Computed values

Within rev-vdW-DF2, subsurface interstitial N under the Rh(111) surface (1.8 N atoms/nm², most stable site 2.15 to 4.3 Å deep) (remark: this method missed its lab check on pure metals) is found to have a reaction energy ΔE for NH3(g) → absorbed N + 3/2 H2(g) (ΔE < 0 exothermic) of 2.49 eV and an E − E(N on surface) of 2.16 eV. atomic fluorine incorporated interstitially just below the (0001)-oriented Ru surface (1.7 F atoms/nm², lowest-energy site 2.15–4.3 Å below the surface) was studied in BEEF-vdW on rescaled rev-vdW-DF2 geometries (remark: the same calculation in rev-vdW-DF2 missed its lab check on pure metals), where its ΔE_abs(F) vs. HF(g) − ½ H2(g) (< 0 exothermic) equals 5.93 eV and its E − E(F on surface) equals 6.32 eV. interstitial S in the subsurface of Al/Sc-terminated Al3Sc(111) (energetically most favourable site up to 2.15 Å into the slab, at 1.1 S atoms per square nanometre) was studied in RPBE on rescaled rev-vdW-DF2 geometries (remark: the same calculation in rev-vdW-DF2 missed its lab check on pure metals; metastable, as a structure with a displaced host atom lies over 1 eV lower), where its ΔE_abs of S vs. gas-phase H2S − H2 (negative = exothermic) equals 0.88 eV and its E − E(S on surface) equals 2.68 eV.